DFT results

formula & case & functional & remark & result \\
\hline
clean Si(001)-(2×1) & reaction GeH4(g) → GeH3* + H* (dissociative adsorption) at neighbouring atoms of two dimers in one row (bare Ge and bare Ge), 2.36 nm² cell & transition-state theory on r2SCAN+rVV10 & this method missed its lab check on barriers; a state with two lone dangling bonds may have a lower, spin-polarized form & log₁₀ of the rate of crossing the barrier from the gas, per free site, in s⁻¹, at p = 1 Torr and T = 400 °C 1.4; log₁₀ of the rate of crossing the barrier from the gas, per free site, in s⁻¹, at p = 1 Torr and T = 600 °C 1.8; log₁₀ of the rate of crossing the barrier from the gas, per free site, in s⁻¹, at p = 1 Torr and T = 800 °C 2.1; log₁₀ of the rate of crossing the barrier from the gas, per free site, in s⁻¹, at p = 1 Torr and T = 1000 °C 2.3; log10 of the surface reaction rate constant in s⁻¹, starting from the adsorbed state, at 400 °C 8.0; log10 of the surface reaction rate constant in s⁻¹, starting from the adsorbed state, at 600 °C 8.8 \\
otherwise hydrogen-terminated Si(001) 2x1 surface & reaction GeCl2(g) → GeCl2* (addition to dangling bonds; the Ge atom bridges the two sites) at the two atoms of one dimer (bare Si and bare Si), 2.36 nm² cell & transition-state theory on rev-vdW-DF2//r2SCAN+rVV10 & r2SCAN+rVV10 missed its lab check on barriers; a barrierless path may exist; a lower path may exist & log₁₀ of the rate of crossing the barrier from the gas, per free site, in s⁻¹, at p = 1 Torr and T = 1000 °C 4.3; log10 of the surface reaction rate constant in s⁻¹, starting from the adsorbed state, at 400 °C 3.4; log10 of the surface reaction rate constant in s⁻¹, starting from the adsorbed state, at 600 °C 5.6; log10 of the surface reaction rate constant in s⁻¹, starting from the adsorbed state, at 800 °C 6.9; log10 of the surface reaction rate constant in s⁻¹, starting from the adsorbed state, at 1000 °C 7.8 \\
α-cristobalite SiO2(101) with 4.9 single silanols per nm² & etch step (*NH)3SiF + CH3F(g) → (*NH)2SiF2 + *NH(CH3) (CH3F breaking the Si-N back bond; NH in place of three of the site's O neighbours), 1.63 nm² cell & transition-state theory on ωB97M-V//r2SCAN+rVV10 & r2SCAN+rVV10 missed its lab check on barriers & log10 of the rate per vacant site in s⁻¹ for barrier crossing from the gas phase, 1 Torr and 25 °C -40.6; log10 of the rate per vacant site in s⁻¹ for barrier crossing from the gas phase, 1 Torr and 250 °C -22.5; log10 of the rate per vacant site in s⁻¹ for barrier crossing from the gas phase, 1 Torr and 600 °C -12.7; log10 of the surface reaction rate constant in s⁻¹ at 25 °C, from the adsorbed state -36.3; log10 of the surface reaction rate constant in s⁻¹ at 250 °C, from the adsorbed state -16.0; log10 of the surface reaction rate constant in s⁻¹ at 600 °C, from the adsorbed state -5.2 \\